Calculated properties

Ti4Co7Ge6 (No. 229), Au on the Co site (4-fold site), 1 out of 14 by HSE12 → density of electronic states g(E) within roughly 0.4 eV on either side of the Fermi level 0.342 states/eV per atom
BaZnIn (No. 12), neutral interstitial In, calculated in a cell of 24 atoms by PBEsol → density of electronic states g(E) within roughly 0.4 eV on either side of the Fermi level 0.530 states/eV per atom
Ti2AlC (No. 166), neutral Ti antisite on the Al site, calculated in a cell of 28 atoms by PBEsol → density of electronic states g(E) within roughly 0.4 eV on either side of the Fermi level 0.609 states/eV per atom
Pd2Te3 (10-10) (No. 164), 14.2-Å-thick slab by HISS (remark: doubtful: it includes the strain energy of another functional's geometry) → surface energy 0.18 J/m^2